First-principles data

[PBE0-D3(BJ) on r2SCAN+rVV10 geometries] reduced-density amorphous SiO2, one CH4 molecule, at one supercell's bottleneck, ringed by 10 Si and 10 O atoms and centred 2.07 Å from the nearest atom of the empty host, with a closest H–O contact of 2.31 Å (remark: not checked against measurements; the glass is a bond-switching model): activation energy of permeability (peak of the lowest-barrier path across the glass, gas-phase reference) = 0.87 eV, energy barrier for diffusion along the easiest path through the glass (highest point minus lowest-energy site) = 1.17 eV